Calculations on MgNi4Ga3 (R-3m, no. 166) with SevenNet-l3i5 (machine-learned potential) yield a lowest zone-center optical phonon frequency (negative if imaginary) of 64.52 cm^-1.
With HSEsol, we obtain for the (001) surface of TaPt2 (I4/mmm) (8.4 Å film) (remark: doubtful: it includes the strain energy of another functional's geometry) a surface energy of 2.86 J/m2.
With r2SCAN-L, we obtain for the (0001) surface of burnt lime (P63/mmc, no. 194) (9.5 Å film) a valence band maximum below the vacuum level of 4.39 eV.
Calculations on a neutral vacancy on the Se sublattice (V_Se) in Tl2SeCl2Br4 (I4/m, no. 87) (36-atom cell, from the pure elements) with GGA-PBEsol (remark: doubtful: the cell's symmetry or starting geometry may have kept it from a lower structure) yield an E_form of 3.19 eV.